Formula & Symmetry & Case & Method & Remark & Result \\
\hline
lead silicide PbSi$_{4}$ & #44 & using the SnSi$_{4}$ cell parameters & r2SCAN & - & VRH shear modulus G 50.80 GPa; Hill Young's modulus E$_{H}$ 126.8 GPa; polycrystalline Poisson's ratio ν (Hill average) 0.248; polycrystalline longitudinal elastic wave velocity v$_{l}$ 5.689 km s⁻¹; transverse wave speed c$_{T}$ in a polycrystalline solid 3.294 km s⁻¹; Debye temperature Θ$_{D}$ from the average sound velocity 384.6 K \\
Sn2Si4C3Ge3 & Pmm2 & +2% biaxial strain in the (010) plane & TPSS & - & density of states within about 0.4 eV of the Fermi energy 0.039 states/eV per atom \\
Li2InMnSe4 & P2/m & - & PBEsol & - & magnetization M 0.49 μ_B/atom \\
Be$_{2}$HgSSe$_{2}$ & #36 & - & HSE06 & - & cell volume per atom 19.3 Å³ per atom \\
AlSI & #11 & - & r2SCAN+D3(BJ) & - & VRH shear modulus G 9.65 GPa; Hill Young's modulus E$_{H}$ 23.70 GPa; polycrystalline Poisson's ratio ν (Hill average) 0.228 \\
TiNbSb & I4/mmm & - & MS0 & - & density of states within about 0.2 eV of the Fermi energy 0.663 states/eV per atom; E − E(I4mm) -52.74 meV atom⁻¹ \\
intermetallic Co$_{2}$Cu$_{3}$Al$_{3}$ & #47 & - & LDA & doubtful: it includes the strain energy of another functional's geometry & enthalpy of formation -0.25 eV atom⁻¹ \\
intermetallic YPt$_{2}$Pb & #194 & - & rMS-RPBEl & - & cell volume per atom 20.9 Å³ per atom \\
Nb3TeBr7 & P3m1 & on the lattice of Nb3TeI7 & HSE06+D3(BJ) & - & calculated minimum direct energy gap 1.564 eV \\
intermetallic Hf$_{3}$W & #71 & using the Ta$_{3}$W cell parameters & PET-OMat-S (machine-learned potential) & - & B$_{0}$ 199 GPa \\
intermetallic V$_{5}$Pd & #123 & - & PET-OMAD-S (machine-learned potential) & without LO-TO splitting & highest-frequency Γ mode without LO–TO splitting 276 1/cm \\
intermetallic CsLiHg$_{4}$Bi$_{2}$ & #156 & - & PBEsol & - & cell volume per atom 31.0 Å³ per atom \\
C$_{24}$H$_{22}$N$_{2}$O$_{4}$ & #2 & - & HSE06+D3(BJ) & without LO-TO splitting & highest-frequency Γ mode without LO–TO splitting 3265 1/cm \\
titanium chromium nitride Ti$_{2}$Cr$_{2}$N$_{3}$ & #139 & - & PBEsol & - & cell volume per atom 9.4 Å³ per atom \\
CuIn4ScO8 & F-43m & on the lattice of CuIn4AlO8 & HSE06 & doubtful & calculated energy gap 0.66 eV \\
Mg$_{2}$ZnBN$_{3}$ & #194 & (0001) biaxial strain, ε = -2.25% & DD-PBE0 & - & calculated energy gap 2.53 eV \\
FeCuS3 & R-3 & - & r2SCAN & - & density of states within about 0.2 eV of the Fermi energy 0.558 states/eV per atom; largest on-site spin moment 1.736 μB \\
In$_{8}$N$_{3}$As$_{4}$Sb & #156 & - & MACE-MPA-0 (machine-learned potential) & - & B$_{0}$ 61 GPa \\
CuCoSnSe4 & Imma & +3% biaxial strain in the (001) plane & HSE06 & - & longest center-to-vertex distance in the Se coordination polyhedron 2.696 Å; strain along the (001) plane normal -2.821 % \\
V11Co & Immm & -2.4% uniaxial strain along [001] & HSE06 & - & calculated energy gap 0.00 eV \\
intermetallic LiNbCoAl & #216 & uniaxial [110] strain of -2.4%, laterally clamped & LDA & - & calculated minimum direct energy gap 0.798 eV \\
BaSr3O4 & Cmmm & - & r2SCAN & - & a 7.459 Å; b-axis lattice constant 10.53 Å; c 3.720 Å; mass per unit volume 5.274 g/cm3; mean nearest-neighbour distance 2.607 Å \\
LaNa3S3 & R-3 & - & PET-OMAD-S (machine-learned potential) & - & C$_{44}$ 18.40 GPa; polycrystalline Poisson's ratio ν (Hill average) 0.305; polycrystalline longitudinal elastic wave velocity v$_{l}$ 4.449 km s⁻¹; transverse wave speed c$_{T}$ in a polycrystalline solid 2.359 km s⁻¹; Debye temperature Θ$_{D}$ from the average sound velocity 266.8 K \\
SnNi3S4 & P-43m & - & LAK & - & enthalpy of formation -0.10 eV atom⁻¹ \\
Pd10AlGaAs2 & I4/mmm & - & PBEsol & - & density of states within about 0.4 eV of the Fermi energy 0.185 states/eV per atom; VRH shear modulus G 72.94 GPa; Hill Young's modulus E$_{H}$ 193.0 GPa; C$_{11}$ 295.3 GPa; C$_{12}$ 110.2 GPa; C$_{13}$ 140.6 GPa \\
cerium copper oxide Ce$_{2}$CuO$_{4}$ & #139 & - & MACE-MPA-0 (machine-learned potential) & - & B$_{0}$ 141 GPa \\
zirconium tantalum carbide Zr$_{4}$TaC$_{5}$ & #87 & - & r2SCAN & - & cell volume per atom 12.6 Å³ per atom \\
C$_{4}$H$_{10}$N$_{4}$O$_{2}$ & #14 & applied [010]–[001] shear of +5.4% & SCAN0 & - & calculated energy gap 6.77 eV \\
TiSHCl & R3m & +0.8% biaxial strain in the (0001) plane & HSE06+D3 & - & calculated energy gap 2.11 eV \\
SnGe$_{2}$SiSe$_{8}$ & #81 & (100) biaxial strain, ε = -0.5% & HSE06 & - & cell volume per atom 29.0 Å³ per atom \\
BaMgAg2Au3 & C2 & - & MACE-MPA-0 (machine-learned potential) & - & B$_{0}$ 64 GPa \\
Zr$_{5}$SSe$_{8}$Te & #156 & - & r2SCAN+D3(BJ) & - & cell volume per atom 25.7 Å³ per atom \\